First-principles data

According to ωB97M-V//ωB97X-D3(BJ), the gas-phase ion-pair formation e⁻ + HfCpBr3 → HfCpBr2⁺ + Br⁻ + e⁻ (remark: not checked against measurements) has a thermochemical threshold energy at 0 K of 7.72 eV. According to ωB97M-V//ωB97X-D3(BJ), the gas-phase ion-pair formation e⁻ + CuEt → Cu⁻ + C2H5⁺ + e⁻ (remark: not checked against measurements) has a thermochemical threshold energy at 0 K of 9.10 eV. At the B2GP-PLYP-D3(BJ)//ωB97X-D3(BJ) level, the gas-phase dissociative electron attachment e⁻ + HfCl2(OiPr) → HfCl2⁻ + OiPr (remark: not checked against measurements) shows a thermochemical threshold energy at 0 K of 4.13 eV. According to CCSD(T)//ωB97X-D3(BJ), the gas-phase dissociative ionization e⁻ + ZrCl3 → ZrCl2⁺ + Cl + 2 e⁻ (remark: not checked against measurements) has a thermochemical threshold energy at 0 K of 12.54 eV.